First-principles data

With PET-OMat-S (machine-learned potential), we obtain for NiIr (P4/mmm) (1 + 1 superlattice) an average volume per atom of 12.7 A^3/atom.
With PBE, we obtain for Hf2Li4TaV (Pmm2, orthorhombic) (2 + 2 superlattice) an average volume per atom of 18.6 A^3/atom.